crystal, symmetry, theory, shear modulus μ [GPa], elastic modulus [GPa]
calcium metavanadate, Pbcn, DFT-r2SCAN, 54, 139
Fe3GeSi3, Pmma, DFT-r2SCAN, 133, 332
Y3Pd2, P4/mbm, DFT-r2SCAN, 9, 26
HTeO3, Pna21, r2SCAN+D4, 35, 83
PdTe5, P2/m, r2SCAN+rVV10, 21, 53
Cs2NaBiBr6, Fm-3m, r2SCAN+rVV10, 11, 28
La2Ir2In, P4/mbm, DFT-r2SCAN, 30, 81
Sc2Hf3C2N3, I4/mmm, DFT-r2SCAN, 191, 452
CaCu5-type SrCu5, P6/mmm, DFT-r2SCAN, 35, 93
HfV5O14, Pca21, r2SCAN+U, 35, 87
Ga3Al5O12, C2/m, DFT-r2SCAN, 103, 266
MnTi2O6, Pbcn, DFT-r2SCAN, 110, 285
TiNbReHg, P4/nmm, DFT-r2SCAN, 61, 160
lithium perrhenate, P-1, DFT-r2SCAN, 17, 44
GaS2, P-1, r2SCAN+rVV10, 16, 39
Cu5Sn4Bi2, P-3m1, r2SCAN+rVV10, 28, 74